A substitutional technetium impurity at the zinc site in wurtzite zinc oxide (charge +3, spin 1, about C3v symmetry, nucleus: Zn with 4 O at 1.95 to 2.09 Å, 3.45 Å from the atom with the most spin, mean of 3 alike) was studied in PBEsol on HSE06 geometries, where its C_Q(⁶⁷Zn) equals 16.6 MHz and its Voronoi spin population of the atom equals 0.011 electrons.